Calculated properties

Calculations on the wet-etch step in which HF in water breaks the Si-O bond of the SiO$_{2}$ cluster model Si(OH)$_{2}$F-OSi(OH)$_{3}$ (6 further explicit waters, etchant at 1 mol/L, associative path) with LC-ωPBE-D3(BJ)/SMD//B3LYP-D4 (remark: this method missed its lab check; the change with temperature is unreliable) yield a lg(k/s⁻¹) per bond from Eyring theory at 80 °C and c(etchant) = 1 mol/L of 5.0.
With ωB97M-V/C-PCM//B3LYP-D4, we obtain for the aqueous oxidation of the Si-H bond of SiH(GeH3)2-H (a cluster model of SiGe) by H2O2 with HCl (3 further explicit waters, etchant at 1 mol/L, its parts already together, one-step oxidation) (remark: this method missed its lab check; the change with temperature is unreliable; probably too high, as this functional overestimates saddles with a long O-O bond) a log10 k (Eyring, per bond, k in s⁻¹, 80 °C, 1 M preassociated etchant) of -9.7.